Computed values

[r²SCAN] SnGeC8 (space group Cm): energy of formation = 0.95 eV/atom
[HSEsol] CaSb2F12 (space group C2), sheet, 2 layers: computed band gap = 7.28 eV
[r²SCAN] orthorhombic Pd5Mo (space group Cmmm), neutral Pd antisite on the Mo site, periodic cell with 36 atoms: mean outward shift of the defect site's first shell of neighbours = 0.045 Å, largest shift of a host atom = 0.055 Å
[r²SCAN] monoclinic GeSi3 (space group Pm), neutral vacancy on the Si sublattice (site 2 of 12), 32-atom supercell, Ge-rich conditions (remark: doubtful: it includes the strain energy of another functional's geometry): defect formation energy = 2.85 eV